We ran r2SCAN+rVV10 on CsCl-type BiTh and found that its band centre from the Fermi level (filled shells, Bi 6p) is -2.47 eV. When Ni$_{3}$MgLa$_{2}$As$_{4}$ [P-4m2] is calculated with DFT (r2SCAN), the band centre from the Fermi level (filled shells, As 4s) is -11.73 eV, the electrons per atom (filled shells, As 4p) is 3.8 and the band centre from the Fermi level (filled shells, As 4p) is -4.00 eV. We ran DFT (r2SCAN) on Y$_{3}$C$_{2}$Sb [P6$_{3}$/mmc] and found that its band centre from the Fermi level (filled shells, Sb 5p) is -2.35 eV. When Sn$_{3}$Ti$_{2}$Sc$_{4}$C$_{3}$ [C2/c] is calculated with DFT (r2SCAN), the band centre from the Fermi level (filled shells, Sn 5p) is -2.74 eV, the electrons per atom (filled shells, C 2p) is 3.4 and the band centre from the Fermi level (filled shells, C 2p) is -2.71 eV. When AgTeBr$_{4}$ [Cccm] is calculated with r2SCAN+rVV10, the band centre from the Fermi level (filled shells, Br 4p) is -3.03 eV. When Fe$_{2}$La$_{2}$Ge$_{2}$C [C2/m] is calculated with DFT (r2SCAN), the band centre from the Fermi level (filled shells, Ge 4s) is -8.73 eV, the electrons per atom (filled shells, Ge 4p) is 3.0, the band centre from the Fermi level (filled shells, Ge 4p) is -2.58 eV, the electrons per atom (filled shells, C 2p) is 3.2 and the band centre from the Fermi level (filled shells, C 2p) is -3.33 eV. When Rb3Ag2PuCl9 [C2/m] is calculated with r2SCAN+U, the band centre from the Fermi level (filled shells, Pu 5f) is -2.11 eV, the electrons per atom (filled shells, Cl 3p) is 5.5 and the band centre from the Fermi level (filled shells, Cl 3p) is -2.84 eV. We ran r2SCAN+rVV10 on La$_{6}$GeAs$_{3}$S$_{2}$ [C2/m] and found that its band centre from the Fermi level (filled shells, S 3p) is -4.21 eV. We ran r2SCAN+rVV10 on La$_{7}$As$_{5}$Te [Cmcm] and found that its band centre from the Fermi level (filled shells, As 4p) is -2.49 eV, its electrons per atom (filled shells, Te 5s) is 1.6, its band centre from the Fermi level (filled shells, Te 5s) is -12.24 eV, its electrons per atom (filled shells, Te 5p) is 4.5 and its band centre from the Fermi level (filled shells, Te 5p) is -4.00 eV. We ran r2SCAN+U on Pu4PI5 [C2/m] and found that its band centre from the Fermi level (filled shells, I 5p) is -4.37 eV. We ran r2SCAN+rVV10 on CeAg3I8 [R-3m] and found that its band centre from the Fermi level (filled shells, I 5p) is -2.10 eV. We ran r2SCAN+rVV10 on InCa$_{2}$SbAs [P2$_{1}$/m] and found that its band centre from the Fermi level (filled shells, Sb 5p) is -2.59 eV, its electrons per atom (filled shells, As 4s) is 1.7, its band centre from the Fermi level (filled shells, As 4s) is -11.04 eV, its electrons per atom (filled shells, As 4p) is 4.6 and its band centre from the Fermi level (filled shells, As 4p) is -2.75 eV. When Th$_{6}$AsSe$_{2}$S$_{3}$ [C2/m] is calculated with DFT (r2SCAN), the band centre from the Fermi level (filled shells, As 4p) is -3.36 eV, the electrons per atom (filled shells, Se 4p) is 4.3, the band centre from the Fermi level (filled shells, Se 4p) is -4.99 eV, the electrons per atom (filled shells, S 3p) is 4.2 and the band centre from the Fermi level (filled shells, S 3p) is -5.44 eV. When Sc$_{4}$C$_{2}$As [Cmcm] is calculated with DFT (r2SCAN), the band centre from the Fermi level (filled shells, As 4p) is -3.20 eV. When BiY$_{4}$As$_{2}$Te [P2/m] is calculated with r2SCAN+rVV10, the band centre from the Fermi level (filled shells, As 4s) is -11.27 eV, the electrons per atom (filled shells, As 4p) is 4.0, the band centre from the Fermi level (filled shells, As 4p) is -3.22 eV, the electrons per atom (filled shells, Te 5s) is 1.6, the band centre from the Fermi level (filled shells, Te 5s) is -12.45 eV and the electrons per atom (filled shells, Te 5p) is 4.6. When Cu$_{2}$AsCl$_{6}$ [C2/c] is calculated with r2SCAN+U+rVV10, the band centre from the Fermi level (filled shells, Cl 3p) is -3.23 eV.